First-principles data

## aqueous species GeH(GeH3)2–GeH3, before reaction begins at the bond denoted by the dash
ωB97M-V/SMD//B3LYP-D4 results
Wiberg bond index of the Ge–Ge bond to the leaving group: 0.99
partial charge on the central Ge from IAO population analysis: 0.02 e
IAO charge q(Ge) of the leaving atom: 0.28 e
E_HOMO: -9.278 eV
energy of the lowest unoccupied molecular orbital (which may be diffuse): 1.232 eV

## first transition state in the aqueous oxidation of the Ge-Ge bond of Ge(OH)3-GeH3 (a cluster model of germanium) by H2O2, 3 further explicit waters, etchant at 1 mol/L, multistep oxidation; at this point: Ge-O forms and 2 H transfers
ωB97M-V/SMD//B3LYP-D4 results
Wiberg bond index of the Ge–Ge bond to the leaving group: 0.89
partial charge on the central Ge from IAO population analysis: 1.32 e
IAO charge q(Ge) of the leaving atom: 0.24 e
forming-bond Ge–O Wiberg index: 0.38

## first transition state in the aqueous cleavage of the Ge-Ge bond of GeH(GeH3)2-GeH3 (a cluster model of germanium) by F⁻, 3 further explicit waters, etchant at 1 mol/L, direct path with no adduct; at this point: Ge-F forms and Ge-Ge breaks
ωB97M-V/SMD//B3LYP-D4 results
Wiberg bond index of the Ge–Ge bond to the leaving group: 0.06
partial charge on the central Ge from IAO population analysis: 0.58 e
IAO charge q(Ge) of the leaving atom: -0.39 e
forming-bond Ge–F Wiberg index: 0.53

## first transition state in the aqueous oxidation of the Ge-Ge bond of GeH(OH)2-GeH3 (a cluster model of germanium) by H2O2, 3 further explicit waters, etchant at 1 mol/L, multistep oxidation; at this point: Ge-O forms and 2 H transfers
ωB97M-V/SMD//B3LYP-D4 results
Wiberg bond index of the Ge–Ge bond to the leaving group: 0.94
partial charge on the central Ge from IAO population analysis: 1.01 e
IAO charge q(Ge) of the leaving atom: 0.26 e
forming-bond Ge–O Wiberg index: 0.33

## the first transition state in the aqueous oxidation of the Ge-Ge bond of GeH(GeH3)(OH)-GeH3 (a cluster model of germanium) by peracetic acid, 3 further explicit waters, etchant at 1 mol/L, multistep oxidation; at this point: Ge-O forms and 2 H transfers
ωB97M-V/SMD//B3LYP-D4 results
Wiberg bond index of the Ge–Ge bond to the leaving group: 0.96
partial charge on the central Ge from IAO population analysis: 0.56 e
IAO charge q(Ge) of the leaving atom: 0.26 e
forming-bond Ge–O Wiberg index: 0.22

## second transition state in the aqueous oxidation of the Ge-Ge bond of Ge(GeH3)(OH)2-GeH3 (a cluster model of germanium) by ClO⁻, 3 further explicit waters, etchant at 1 mol/L, multistep oxidation; at this point: Ge-O forms, Ge-Ge breaks and O-Cl breaks
ωB97M-V/SMD//B3LYP-D4 results
Wiberg bond index of the Ge–Ge bond to the leaving group: 0.67
partial charge on the central Ge from IAO population analysis: 1.03 e
IAO charge q(Ge) of the leaving atom: 0.25 e

## first transition state in the aqueous cleavage of the Ge-Ge bond of Ge(GeH3)(OH)2-GeH3 (a cluster model of germanium) by HF with acetic acid, 3 further explicit waters, etchant at 1 mol/L, its parts already together, associative path; at this point: Ge-F forms and 2 H transfers
ωB97M-V/SMD//B3LYP-D4 results
Wiberg bond index of the Ge–Ge bond to the leaving group: 0.94
partial charge on the central Ge from IAO population analysis: 0.88 e
IAO charge q(Ge) of the leaving atom: 0.29 e
forming-bond Ge–F Wiberg index: 0.06

## first transition state in the aqueous cleavage of the Ge-Ge bond of GeH(GeH3)(OH)-GeH3 (a cluster model of germanium) by HF2⁻, 3 further explicit waters, etchant at 1 mol/L, direct path with no adduct; at this point: Ge-F forms and Ge-Ge breaks
ωB97M-V/SMD//B3LYP-D4 results
Wiberg bond index of the Ge–Ge bond to the leaving group: 0.24
partial charge on the central Ge from IAO population analysis: 1.00 e
IAO charge q(Ge) of the leaving atom: -0.32 e
forming-bond Ge–F Wiberg index: 0.50